Computed values

Formula, Symmetry, System, Method, Remark, Result
barium calcium aluminum arsenide (Ba2CaAl2As4), No. 12, La_Ba defect, DFT-HSE06, -, (1+/0) thermodynamic transition level above the valence band edge 0.82 eV; (1+/0) thermodynamic transition level below the conduction band edge 0.01 eV
InGa7O12, P-1, "neutral Ga vacancy, site 2i at 0.42 0.41 0.79, Ga-rich", DFT-r2SCAN, -, formation energy without structural relaxation 10.28 eV; Δμ_tot 1 μB
NiAs-type MgTe, P63/mmc, Al on Mg's site, r²SCAN+rVV10 with HSE06 band edges, further charges may be stable, unpaired-spin count for q = +1 0.00; unpaired-spin count for q = 0 1
potassium antimonide (KSb), No. 14, "Se_Sb defect, Wyckoff 4e, x = 0.32, y = 0.6, z = 0.29", r²SCAN+rVV10 with HSE06 band edges, -, zero-phonon line energy E_ZPL for capture of an electron by the defect with charge +1 0.69 eV; reorganisation energy λ for electron capture by a centre of charge +1 0.32 eV; avg. phonon energy (e⁻ capture at q = +1) 12 meV; lower bound to the Huang-Rhys S factor for electron capture at a centre in charge state +1 26.9; classical barrier for electron capture by multiphonon emission at a center of charge +1 0.11 eV; vertical emission energy for radiative electron capture by the +1 state 0.38 eV
Ca4GeN4, No. 2, "(-113) facet, outermost layer CaN, subsurface Ca3GeN3, from the bulk band edges", DFT-r2SCAN, -, E_vac − E_VBM 3.42 eV
MnTlAs3S6, No. 159, "(11-20) facet, outermost layer S, subsurface As, S, S (out of AsS), As and TlMnS, from the bulk band edges", DFT-r2SCAN, -, electron affinity (EA) 4.06 eV
AuBaSF, No. 67, La_Ba defect, r²SCAN with HSE06 band edges, further charges may be stable, unpaired-spin count for q = +1 0.00; unpaired-spin count for q = 0 1
lanthanum palladium germanide (LaPd2Ge), No. 62, "(010) facet, outermost layer Pd, subsurface LaGe", DFT-r2SCAN, -, directionally averaged tensile surface stress 0.5 N/m
dzharkenite (iron diselenide), -, "P_Se defect, growth conditions giving the lowest defect formation energy", r²SCAN with HSE06 band edges, -, formation energy for EF in the middle of the band gap 0.64 eV
o-hafnium oxide, No. 29, Si_Hf–O_i pair, DFT-r2SCAN, some electrons of Si_Hf–O_i(-4) may be the host's own, metastable (3-/4-) thermodynamic transition level above the valence band edge 4.40 eV
Ge7Si25, No. 1, "neutral V_Ge defect, under Ge-rich growth conditions, 1a site at x = 0, y = 0, z = 0", DFT-r2SCAN, ends as Si on Ge's site beside a vacancy of Si, formation energy without structural relaxation 4.46 eV; Δμ_tot 0.0 μB
inverse spinel Mg2SnO4, Imma, Mg on Sn's site, r²SCAN with HSE06 band edges, further charges may be stable, zero-phonon line energy E_ZPL for capture of an electron by the defect with charge -1 2.41 eV; reorganisation energy λ for electron capture by a centre of charge -1 0.68 eV; avg. phonon energy (e⁻ capture at q = -1) 61 meV; lower bound to the Huang-Rhys S factor for electron capture at a centre in charge state -1 11.1; classical barrier for electron capture by multiphonon emission at a center of charge -1 1.10 eV; vertical emission energy for radiative electron capture by the -1 state 1.73 eV